First-principles data

Within r²SCAN, a (001)-oriented Mn2VS4 surface (C2/m, monoclinic) (15.6 Å film) is found to have a computed energy gap of 0.00 eV.

Within rVV10, a neutral S-on-Nb antisite in Nb2Pt3S8Se2 (P-3m1) (45-atom cell) is found to have an average outward displacement of the defect's nearest neighbors of 0.145 Å and a maximum host-atom displacement Δr_max of 0.492 Å.

Within r²SCAN, the (311) surface of L12 TiPd3 (Pm-3m) (4.7 Å film) is found to have an avg. NN distance rNN of 2.477 Å, a distance between the top and bottom atomic planes of the slab of 3.251 Å and a minimum atomic pair distance r_min of 2.371 Å.

The (100) surface of LaPdGe2Si (I4mm) (8.9 Å film) was studied in HSE06, where its average DOS within approximately ±0.2 eV of the Fermi level equals 0.253 states/eV per atom.

a (110)-oriented MoPt2Ag surface (P4/mmm, tetragonal) (5.9 Å film) was studied in r²SCAN, where its workfunction equals 4.82 eV.

W substituting for Ta in Ta3Mn (Pm-3n) (1 in 24) was studied in PBEsol, where its substitution energy equals -0.06 eV.

Zr2Ti3CrN6 (Amm2) was studied in HSE06, where its average DOS within approximately ±0.4 eV of the Fermi level equals 0.267 states/eV per atom, its spin polarization near the Fermi level equals -6.11 % and its largest local spin magnetic moment μ_spin equals 2.764 μB.

Within r²SCAN, Co2CuPtNi3 (P-1, triclinic) is found to have a net magnetization of 0.91 μB per atom.

Sb substituting for Nb in Nb (Im-3m) (1 in 54) was studied in r2SCAN+rVV10, where its average DOS within approximately ±0.4 eV of the Fermi level equals 1.257 states/eV per atom.

Sr3TaNbO8 (R3m, rhombohedral) was studied in LDA, where its E_f equals -3.26 eV/atom.

a (101)-oriented Fe5Co4Pd surface (P4/m, tetragonal) (10.4 Å film) was studied in HSE06, where its net magnetization equals 2.40 μB per atom.

The V_O^{0} defect (4-fold site) in Ca2BiSbO6 (R3, rhombohedral) (40-atom cell) was studied in r²SCAN, where its average outward displacement of the defect's nearest neighbors equals -0.044 Å and its maximum host-atom displacement Δr_max equals 0.259 Å.

Within HSE06+BSE, fluorite-type barium fluoride is found to have a real part of the complex refractive index at 589 nm with excitonic effects of 1.601. Experimentally, it has a refractive index of 1.4744 (cubic, single crystal, at 589 nm, 298 K).

Within mBEEF, the V_Ti^{0} defect (site 2 of 2) in Ti2Se3 (P21/m, monoclinic) (30-atom cell) is found to have an average DOS within approximately ±0.4 eV of the Fermi level of 0.550 states/eV per atom.

Within HSE06, Au2MgGeS3Se (Cm) is found to have a unit-cell edge length a of 8.032 Å, a b-axis length of 7.919 Å, a c-axis length of 7.043 Å, a mass density of 5.967 g cm⁻³, an avg. NN distance rNN of 2.310 Å and an average distance from Ge to its 4 nearest neighbors of 2.274 Å.

Within optPBE-vdW, a (100)-oriented Ba2Cu3O5 surface (Cmmm, orthorhombic) (5.9 Å film) is found to have an average DOS within approximately ±0.2 eV of the Fermi level of 0.334 states/eV per atom.

a (100)-oriented Ca6GaAl surface (I4/mmm, tetragonal) (10.5 Å film) was studied in vdW-DF-cx, where its workfunction equals 1.98 eV.

Within mBEEF, the Al_Cd defect in CdInSbSe (R3m, rhombohedral) (1 in 7) is found to have a computed electronic gap between occupied and empty levels of 0.000 eV.

Within vdW-DF, V substituting for Hg (site 2 of 4) in Hg8STe7 (Fmm2) (1 in 16) (remark: doubtful: the moment doesn't fit the electron count, so bands are partly filled on this k-mesh) is found to have a total spin magnetic moment of the cell of 2.833 μB and a largest local spin magnetic moment μ_spin of 2.756 μB.

A sheet of VOF3 (vanadium oxytrifluoride) (Cmc21, orthorhombic) (2 layers) was studied in r2SCAN+D3(BJ), where its electron affinity (EA) equals 6.82 eV.

Within MGGAC, a (10-10)-oriented HfZr2 surface (P6/mmm, hexagonal) (8.6 Å film) is found to have an average DOS within approximately ±0.2 eV of the Fermi level of 1.116 states/eV per atom.

Within PBEsol, a sheet of ZrSnSe4 (remark: doubtful) is found to have an electron affinity (EA) of 4.90 eV.

MnPd5As (P4/mmm, tetragonal) was studied in r²SCAN, where its average DOS within approximately ±0.4 eV of the Fermi level equals 0.307 states/eV per atom, its spin polarization near the Fermi level equals 24.96 % and its largest local spin magnetic moment μ_spin equals 4.346 μB.

Within r2SCAN+SOC, the V_Mo^{0} defect (site 1 of 2) in HfNbMo2N4 (P3m1, trigonal) (32-atom cell, from the pure elements) (remark: doubtful: it includes the strain energy of another functional's geometry) is found to have a formation enthalpy of -0.96 eV.